Formula, Space group, Functional, Result
Ti3Ni2Pt, P2/m, r2SCAN meta-GGA, per-atom electron population of the occupied Ti(3d) states 2.9; E_F-referenced center of mass of the occupied Ti 3d partial DOS -2.12 eV; per-atom electron population of the occupied Ni(3d) states 8.8; E_F-referenced center of mass of the occupied Ni 3d partial DOS -2.39 eV; per-atom electron population of the occupied Pt(5d) states 8.9; E_F-referenced center of mass of the occupied Pt 5d partial DOS -4.51 eV
Sc2Pd3Cu3, Pmmm, r2SCAN meta-GGA, per-atom electron population of the occupied Sc(3d) states 1.8; E_F-referenced center of mass of the occupied Sc 3d partial DOS -3.44 eV; per-atom electron population of the occupied Pd(4d) states 9.3; E_F-referenced center of mass of the occupied Pd 4d partial DOS -4.02 eV; per-atom electron population of the occupied Cu(3d) states 9.7; E_F-referenced center of mass of the occupied Cu 3d partial DOS -3.47 eV
Zr3Au5, P4/mmm, r2SCAN meta-GGA, per-atom electron population of the occupied Zr(4d) states 3.1; E_F-referenced center of mass of the occupied Zr 4d partial DOS -2.72 eV; per-atom electron population of the occupied Au(5d) states 9.5; E_F-referenced center of mass of the occupied Au 5d partial DOS -5.32 eV
MnZrF6·5H2O, C2, r²SCAN+U+rVV10, per-atom electron population of the occupied H(1s) states 0.3; normalized first moment of the occupied H 1s projected density of states about the VBM -7.90 eV; per-atom electron population of the occupied F(2p) states 5.6; normalized first moment of the occupied F 2p projected density of states about the VBM -4.17 eV
AgZnGa, I4mm, r2SCAN meta-GGA, per-atom electron population of the occupied Ga(4p) states 2.7; E_F-referenced center of mass of the occupied Ga 4p partial DOS -3.72 eV
Mg2Co2Ge, P4/mbm, r2SCAN meta-GGA, per-atom electron population of the occupied Co(3d) states 8.0; E_F-referenced center of mass of the occupied Co 3d partial DOS -2.44 eV; per-atom electron population of the occupied Ge(4s) states 1.6; E_F-referenced center of mass of the occupied Ge 4s partial DOS -9.72 eV; per-atom electron population of the occupied Ge(4p) states 3.6; E_F-referenced center of mass of the occupied Ge 4p partial DOS -4.09 eV
LaCrB4, Pbam, r2SCAN meta-GGA, per-atom electron population of the occupied B(2p) states 2.5; E_F-referenced center of mass of the occupied B 2p partial DOS -4.00 eV
Ti2NbZn, P4/mmm, r2SCAN meta-GGA, per-atom electron population of the occupied Ti(3d) states 3.0; E_F-referenced center of mass of the occupied Ti 3d partial DOS -1.19 eV; per-atom electron population of the occupied Nb(4d) states 4.6; E_F-referenced center of mass of the occupied Nb 4d partial DOS -1.43 eV; per-atom electron population of the occupied Zn(3d) states 9.9; E_F-referenced center of mass of the occupied Zn 3d partial DOS -7.14 eV
BaPd4In4, I4/m, r2SCAN meta-GGA, per-atom electron population of the occupied Ba(5p) states 6.0; E_F-referenced center of mass of the occupied Ba 5p partial DOS -14.23 eV; per-atom electron population of the occupied Pd(4d) states 9.4; E_F-referenced center of mass of the occupied Pd 4d partial DOS -2.81 eV; per-atom electron population of the occupied In(5s) states 1.1; E_F-referenced center of mass of the occupied In 5s partial DOS -5.64 eV
Fe5PdPt6, Cmmm, r2SCAN meta-GGA, per-atom electron population of the occupied Fe(3d) states 6.5; E_F-referenced center of mass of the occupied Fe 3d partial DOS -3.60 eV; per-atom electron population of the occupied Pd(4d) states 9.3; E_F-referenced center of mass of the occupied Pd 4d partial DOS -3.31 eV; per-atom electron population of the occupied Pt(5d) states 9.0; E_F-referenced center of mass of the occupied Pt 5d partial DOS -3.73 eV
Sr3La4O9, Cc, r2SCAN meta-GGA, per-atom electron population of the occupied La(5d) states 1.2; normalized first moment of the occupied La 5d projected density of states about the VBM -1.76 eV; per-atom electron population of the occupied La(4f) states 0.2; normalized first moment of the occupied La 4f projected density of states about the VBM -0.98 eV; per-atom electron population of the occupied O(2p) states 5.0; normalized first moment of the occupied O 2p projected density of states about the VBM -1.20 eV
MgTi5Co6, Immm, r2SCAN meta-GGA, per-atom electron population of the occupied Ti(3d) states 3.0; E_F-referenced center of mass of the occupied Ti 3d partial DOS -2.33 eV; per-atom electron population of the occupied Co(3d) states 7.8; E_F-referenced center of mass of the occupied Co 3d partial DOS -2.40 eV